DFT results

At the r²SCAN on HSE06 geometries level, a Si antisite on the N site paired with a C substitutional on N (SiN–CN) in β-silicon nitride (P6₃/m) (charge -1, spin 1/2, on the N site with 3 Si at a mean 1.73 Å and the N site with 3 Si at a mean 1.73 Å, about C1 symmetry, nucleus: Si with 4 N at 1.69 to 1.74 Å, 3.05 Å from the atom with the most spin) (remark: this charge is never the stable one; the isotropic part lacks core polarization) shows a Si-29 contact hyperfine constant of -57.2 MHz and a ²⁹Si anisotropic hyperfine parameter b (with A∥ = a + 2b) of -2.41 MHz. At the HSE06 level, a vanadium substitutional on Si paired with a P substitutional on Si in 4H-silicon carbide (P6₃mc) (4H polytype, charge 0, spin 1, on the quasi-cubic site of Si and the quasi-cubic site of Si, about C1 symmetry, nucleus: Si with 4 C at 1.83 to 1.93 Å, 3.08 Å from the atom with the most spin) (remark: the isotropic part lacks core polarization) shows a Si-29 contact hyperfine constant of -16.8 MHz and a ²⁹Si anisotropic hyperfine parameter b (with A∥ = a + 2b) of -0.78 MHz. According to r²SCAN on HSE06 geometries, a Sn substitutional on Si paired with a Mg substitutional on Si (SnSi–MgSi) in quartz (silica) (P3₂21) (charge -1, spin 1/2, about C1 symmetry, nucleus: Si with 4 O at 1.61 to 1.62 Å, 5.42 Å from the atom with the most spin) (remark: HSE06, which gave the structure, may spread the hole too far; the isotropic part lacks core polarization) has a Si-29 contact hyperfine constant of 1.13 MHz and a ²⁹Si anisotropic hyperfine parameter b (with A∥ = a + 2b) of -0.23 MHz. At the HSE06 level, S on a lattice site paired with Ge on a lattice site (SSi–GeSi) in diamond cubic silicon (Fd-3m) (charge +1, spin 1/2, about C3v symmetry, nucleus: Si with 4 Si at 2.35 to 2.36 Å, 5.76 Å from the atom with the most spin, mean of 3 alike) (remark: the isotropic part lacks core polarization) shows a Si-29 contact hyperfine constant of -28.3 MHz and a ²⁹Si anisotropic hyperfine parameter b (with A∥ = a + 2b) of -1.62 MHz. At the r²SCAN on HSE06 geometries level, a Fe substitutional on Si (FeSi) in zinc blende SiGe (an ordered alloy, charge -1, spin 5/2, about Td symmetry, nucleus: Si with 4 Ge at 2.39 to 2.40 Å, 3.93 Å from the atom with the most spin, mean of 12 alike) (remark: the ground state is unsure; the isotropic part lacks core polarization) shows a Si-29 contact hyperfine constant of -5.35 MHz and a ²⁹Si anisotropic hyperfine parameter b (with A∥ = a + 2b) of -0.79 MHz. According to r²SCAN on HSE06 geometries, a F substitutional on O paired with an Al substitutional on Si (FO–AlSi) in sinoite (disilicon dinitride oxide) (charge -1, spin 1/2, about C1 symmetry, nucleus: Si with 3 N at 1.75 to 1.78 Å and 1 F at 1.93 Å, with the most spin) (remark: this charge is never the stable one; the isotropic part lacks core polarization) has a Si-29 contact hyperfine constant of -690 MHz and a ²⁹Si anisotropic hyperfine parameter b (with A∥ = a + 2b) of -40.6 MHz. According to DD-PBE0 on HSE06 geometries, F on O's site next to F on O's site in HfSiO4 (I41/amd) (charge +1, spin 1/2, about C2 symmetry, nucleus: Si with 2 O at 1.63 Å and 2 F at 1.79 Å, with the most spin) (remark: this charge is never the stable one; the isotropic part lacks core polarization) has a Si-29 contact hyperfine constant of -1385 MHz and a ²⁹Si anisotropic hyperfine parameter b (with A∥ = a + 2b) of -53.0 MHz. According to r²SCAN on HSE06 geometries, Y on Zr's site in ZrSiO4 (I41/amd) (charge 0, spin 1/2, about C1 symmetry, nucleus: Si with 4 O at 1.60 to 1.66 Å, 1.66 Å from the atom with the most spin) (remark: the defect's images may have set the spin's place; the isotropic part lacks core polarization) has a Si-29 contact hyperfine constant of 22.4 MHz and a ²⁹Si anisotropic hyperfine parameter b (with A∥ = a + 2b) of -0.61 MHz.